DFT results

| Formula | System | Functional | Remark | Binding energy (positive if bound) relative to interstitial F 7.5 Å into the Ge (Fermi level at the VBM of Ge) [eV] | Binding energy (positive if bound) relative to interstitial F 7.5 Å into the Ge (Fermi level at mid-gap of Ge) [eV] | Binding energy (positive if bound) relative to interstitial F 7.5 Å into the Ge (Fermi level at the CBM of Ge) [eV] |
|---|---|---|---|---|---|---|
| a regular Ge-Ge bond with added F near the interface of GeO2 on Ge(001) | 1.1 Å into the Ge from interface 1 | r²SCAN | one site in one model; not checked against measurements | 0.74 | 0.58 | 0.58 |